When a Ti atom (bonded to 1 F at 1.92 Å and 5 N at 2.08 to 2.17 Å; bonded to the added F; in the electrode's outer plane) at F on O's site (1.9 Å into the amorphous HfO2 from the electrode's outer plane) in a stack of amorphous HfO2 between TiN(001) electrodes with 5.2 more O per nm² is calculated with PBEsol ΔSCF on r2SCAN geometries (remark: atoms' shifts narrowly missed their lab check; one small model of the interface; the stack has a lower, rebuilt form), the core-level Ti 2p binding-energy shift (relative to the same atom without the defect) is 0.05 eV, the initial-state part of the Ti 2p shift (relative to the same atom without the defect) is 0.55 eV and the final-state (screening) part of the Ti 2p shift (relative to the same atom without the defect) is -0.50 eV.